Computed values

Crystal; Symmetry; Case; Theory; Remark; Substitution energy [eV]
IrTi2Ge2; C2/m; As-for-Ge substitution (AsGe) (4-fold site), 1/12 substitution; PET-OMAD-S (machine-learned potential); -; 0.2
Pd5Pt3; R-3m; Au-for-Pd substitution (AuPd) (site 3 of 3), 1/20 substitution; WC; doubtful: it includes the strain energy of another functional's geometry; 0.1
In2YBa; P4/mmm; Sr-for-Ba substitution (SrBa), 1/8 substitution; r²SCAN; -; 0.1
B20 NiSi; P2_13; Au-for-Si substitution (AuSi), 1/16 substitution; HSE06; -; -0.3
Al3GaB2As6; P3m1; Ge-for-As substitution (GeAs) (site 3 of 6), 1/24 substitution; PBEsol; -; 1.5
Al9Pd13; P-3m1; Au-for-Pd substitution (AuPd) (site 1 of 4), 1/26 substitution; PBEsol; -; 0.3
CdSiN2; I-42d; B substituting for Si, 1 in 8; LDA; doubtful: it includes the strain energy of another functional's geometry; 3.3
Li2CaMgCl6; R3; Zn substituting for Mg, 1 in 4; r²SCAN+D3(BJ)-ATM; -; 2.6